When the (100) intermetallic ZrPdSn surface (space group Pnma) (13.0 Å thick layer) is calculated with r²SCAN, the density of states within about 0.2 eV of the Fermi energy is 0.473 states/eV per atom.

We ran HSE on the (010) surface of Ru3Ga2Al (space group Cmmm) (12.7 Å film) and found that its density of states within about 0.2 eV of the Fermi energy is 0.711 states/eV per atom.

When the (110) face of Y3CoTe (yttrium cobalt telluride) (space group P21/m) (3.5 Å thick layer) is calculated with r²SCAN, the density of states within about 0.2 eV of the Fermi energy is 0.915 states/eV per atom.

We ran r²SCAN on the (101) intermetallic NiAuSn4 surface (space group P4/mmm) (11.2 Å thick layer) (remark: doubtful) and found that its density of states within about 0.2 eV of the Fermi energy is 0.433 states/eV per atom.

We ran r2SCAN+SOC on the (10-11) face of Pd3S2 (palladium sulfide) (space group R32) (17.5 Å thick layer) and found that its density of states within about 0.2 eV of the Fermi energy is 0.400 states/eV per atom.

When the (110) intermetallic Y4PtIn3 surface (space group P4/mmm) (7.5 Å thick layer) is calculated with HSE, the density of states within about 0.2 eV of the Fermi energy is 0.625 states/eV per atom.

When the (100) intermetallic WZnAl2 surface (space group I-4m2) (7.4 Å thick layer) is calculated with HSEsol, the density of states within about 0.2 eV of the Fermi energy is 0.236 states/eV per atom.

We ran SG4 on the (100) intermetallic ScRhAu2 surface (space group I-4m2) (4.0 Å thick layer) (remark: doubtful) and found that its density of states within about 0.2 eV of the Fermi energy is 0.489 states/eV per atom.

We ran WC on the (110) intermetallic TaRu2In surface (space group Fm-3m) (8.9 Å thick layer) (remark: doubtful) and found that its density of states within about 0.2 eV of the Fermi energy is 0.621 states/eV per atom.

We ran DFT-LDA on a (100) film of RuAl8 (about 13 Å thick ({110} on the underlying cubic axes)) and found that its density of states within about 0.2 eV of the Fermi energy is 0.430 states/eV per atom.

When the (11-20) face of Zr2TiNbN4 (zirconium titanium niobium nitride) (space group P-6m2) (4.6 Å thick layer) is calculated with BEEF-vdW, the density of states within about 0.2 eV of the Fermi energy is 0.776 states/eV per atom.

When the (010) intermetallic Mo6Ag surface (space group Fmmm) (11.0 Å thick layer) is calculated with r²SCAN, the density of states within about 0.2 eV of the Fermi energy is 0.689 states/eV per atom.

We ran HSEsol on Hf2CSn (space group R3m) and found that its density of states within about 0.2 eV of the Fermi energy is 0.283 states/eV per atom and its Fermi velocity averaged over the Fermi surface is 7.754 10⁵ m/s.

We ran BEEF-vdW on a (001) slab of intermetallic RuFeIr3 (thickness ≈ 10 Å, indices referred to the ordered cell) and found that its density of states within about 0.2 eV of the Fermi energy is 1.150 states/eV per atom, its electron spin polarization in an energy window around E_F is 1.62 % and its largest on-site spin moment is 2.243 μB.

We ran HISS+SOC on the (110) intermetallic MgYNiCu surface (space group F-43m) (6.9 Å thick layer) and found that its density of states within about 0.2 eV of the Fermi energy is 0.536 states/eV per atom.

We ran N12 on the (110) intermetallic CaYPt2 surface (space group Amm2) (10.0 Å thick layer) and found that its density of states within about 0.2 eV of the Fermi energy is 0.478 states/eV per atom.

We ran v2-sregTM on the (100) intermetallic HfZr2Ga2 surface (space group P4/mbm) (10.8 Å thick layer) and found that its density of states within about 0.2 eV of the Fermi energy is 1.252 states/eV per atom.

When the (11-20) face of ZrV3C4 (zirconium vanadium carbide) (space group R-3m) (7.5 Å thick layer) is calculated with HSE, the density of states within about 0.2 eV of the Fermi energy is 0.324 states/eV per atom.

We ran GGA-PBEsol on the (001) surface of NbNiSi (space group Pnma) (10.5 Å film) and found that its density of states within about 0.2 eV of the Fermi energy is 0.791 states/eV per atom.

When TaWMoSe6 (tantalum tungsten molybdenum selenide) (space group Cm) is calculated with r2SCAN+D3(BJ), the density of states within about 0.2 eV of the Fermi energy is 0.359 states/eV per atom.

When the (110) intermetallic AgSn surface (space group I4/m) (15.0 Å thick layer) is calculated with mTASK, the density of states within about 0.2 eV of the Fermi energy is 0.335 states/eV per atom.

When intermetallic BaPdSn3 (space group I4mm) is calculated with GGA-PBEsol, the density of states within about 0.2 eV of the Fermi energy is 0.343 states/eV per atom.

When the (0001) intermetallic TaNb2Co9 surface (space group R-3m) (6.2 Å thick layer) is calculated with SOGGA, the density of states within about 0.2 eV of the Fermi energy is 1.091 states/eV per atom, the electron spin polarization in an energy window around E_F is -69.43 % and the largest on-site spin moment is 0.973 μB.

When ordered MoSi0.5Ge1.5 (space group Cm) is calculated with HSE12, the density of states within about 0.2 eV of the Fermi energy is 0.050 states/eV per atom.

When the (110) surface of Y2CuGa (space group Fm-3m) (12.3 Å film) is calculated with LDA (VWN) (remark: doubtful), the density of states within about 0.2 eV of the Fermi energy is 0.743 states/eV per atom.

When a (110) slab of intermetallic Fe2CuAl3 (thickness of about 8 Å, with substitution of the outermost Cu by Ag) is calculated with GGA-PBEsol, the density of states within about 0.2 eV of the Fermi energy is 0.750 states/eV per atom, the electron spin polarization in an energy window around E_F is -34.22 % and the largest on-site spin moment is 1.835 μB.

We ran BEEF-vdW on the (311) surface of Rh3Ga (space group Pm-3m) (11.4 Å film) and found that its density of states within about 0.2 eV of the Fermi energy is 1.274 states/eV per atom.

When the (0001) intermetallic VPd3 surface (space group P63/mmc) (8.8 Å thick layer) is calculated with GGA-PBEsol, the density of states within about 0.2 eV of the Fermi energy is 0.776 states/eV per atom, the electron spin polarization in an energy window around E_F is 60.17 % and the largest on-site spin moment is 1.428 μB.

We ran r2SCAN+SOC on the (10-10) Zr3C2N surface (space group P-3m1) (5.7 Å thick layer) and found that its density of states within about 0.2 eV of the Fermi energy is 0.591 states/eV per atom.

We ran BLYP on the (100) face of V5Ge (vanadium germanide) (space group Cmmm) (8.2 Å thick layer) and found that its density of states within about 0.2 eV of the Fermi energy is 1.048 states/eV per atom.

We ran r²SCAN on intermetallic FeCoNi3 (space group I4mm) and found that its density of states within about 0.2 eV of the Fermi energy is 0.893 states/eV per atom, its electron spin polarization in an energy window around E_F is -70.62 % and its largest on-site spin moment is 2.944 μB.

When NdCoGe2 (neodymium cobalt germanide) (space group Cmcm) is calculated with mBEEF, the density of states within about 0.2 eV of the Fermi energy is 0.822 states/eV per atom, the electron spin polarization in an energy window around E_F is 34.63 % and the largest on-site spin moment is 2.924 μB.